| Formula | Space group | Case | Method | Remark | Electron affinity [eV] | expt. |
|---|---|---|---|---|---|---|
| orthorhombic Ba2TiS3Se(010) slab | Immm | slab thickness = 7.3 Å | HISS | - | 3.88 | - |
| orthorhombic caesium tetrachloroaluminate(100) slab | Pnma | slab thickness = 17.5 Å | GGA-PBEsol | - | 1.67 | - |
| In3Al2As4Sb | Imm2 | (010) surface, 8.5 Å film | PBEsol+D3 | - | 3.92 | - |
| orthorhombic Ti2N2O(010) slab | Cmc21 | slab thickness = 9.0 Å | LDA | - | 3.08 | - |
| alpha-Fe2O3 | R-3c | (11-20) surface, 4.7 Å film | HSE | - | 5.48 | Fe2O3 (α, R-3c): electron affinity 4.5 eV |
| CaPS3 | - | neutral calcium-site vacancy (VCa) in a sheet, 40-atom supercell | PBEsol+D3 | - | 6.71 | - |
| hexagonal strontium nickelate(10-10) slab | P63mc | slab thickness = 18.5 Å | HSE | - | 2.31 | - |
| LiLuTe2 | P-3m1 | (11-20) surface, 6.3 Å film | HSE | - | 3.42 | - |
| monoclinic BeCuGaSe3 (beryllium copper gallium selenide) | Cm | (010) slab, slab thickness = 3.8 Å | r²SCAN | - | 3.53 | - |
| scheelite-type scandium orthovanadate(001) slab | - | slab thickness = 13.2 Å | GGA-PBEsol | - | 5.36 | - |
| orthorhombic MgZnO2 (magnesium zinc oxide) | Pmmn | (100) slab, slab thickness = 7.5 Å | LDA | - | 4.02 | - |
| monoclinic CaZnAs (calcium zinc arsenide) | C2/m | (110) slab, slab thickness = 11.6 Å | GGA-PBEsol | - | 3.09 | - |
| tetragonal K2CdSiTe4(100) slab | I-42m | slab thickness = 8.5 Å | GGA-PBEsol | - | 3.75 | - |
| CeTi2O6 | P-31m | (11-20) surface, 10.1 Å film | r²SCAN | - | 5.42 | - |
| monoclinic RhTaO4 (rhodium tantalum oxide) | P2/c | (001) slab, slab thickness = 7.7 Å | HSE | - | 5.04 | - |
| monoclinic BiSO3F(100) slab | P21/m | slab thickness = 9.1 Å | r²SCAN | - | 2.65 | - |
| rhombohedral GeBi2S4 | R-3m | two-dimensional crystal, 2-layer slab | r²SCAN+rVV10 | - | 5.12 | - |
| monoclinic Nb2RuTe4 (niobium ruthenium telluride) | C2/m | (110) slab, slab thickness = 10.6 Å | HISS | doubtful | 4.51 | - |
| tetragonal Ca2BiF (calcium bismuth fluoride) | P4/nmm | (100) slab, slab thickness = 11.6 Å | HSE | - | 2.17 | - |
| monoclinic Cd2OS(010) slab | Cm | slab thickness = 9.7 Å | HSE | - | 4.37 | - |
| orthorhombic K2Pd3Te4 (potassium palladium telluride) | Fmmm | (001) slab, slab thickness = 13.5 Å | r²SCAN | - | 3.07 | - |
| hexagonal MgCuP (magnesium copper phosphide) | P-62m | (10-10) slab, slab thickness = 21.7 Å | HSE | - | 2.71 | - |
| monoclinic SrAuSbTe3(010) slab | P21/m | slab thickness = 4.4 Å | HSE | - | 3.94 | - |
| trigonal BaFeTeO6(11-20) slab | P312 | slab thickness = 5.1 Å | r²SCAN | - | 5.28 | - |